First-principles data

| formula | symmetry | system | functional | remark | isotropic ²⁹Si hyperfine coupling a [MHz] | axial ²⁹Si hyperfine coupling b (A∥ = a + 2b) [MHz] |
|---|---|---|---|---|---|---|
| 4H-SiC | P63mc | Pt on Si's site, 4H polytype, charge +1, spin 1/2, on the hexagonal site of Si, about Cs symmetry, nucleus: Si with 4 C at 1.87 to 1.90 Å, 3.14 Å from the atom with the most spin | PBEsol on HSE06 geometries | the isotropic part lacks core polarization | -20.2 | -1.51 |
| diamond cubic Si | - | interstitial magnesium (Mg_i), charge +1, spin 1/2, about Td symmetry, nucleus: Si with 4 Si at 2.36 Å, 4.73 Å from the atom with the most spin, mean of 4 alike | r2SCAN on HSE06 geometries | probably depends on the cell's size; sensitive to the k-mesh; the isotropic part lacks core polarization | -25.4 | -0.47 |